DFT results

## MgRu2 (Fd-3m)
SevenNet-0 (machine-learned potential) results
remark: without LO-TO splitting
top zone-centre optical mode: 366 cm-1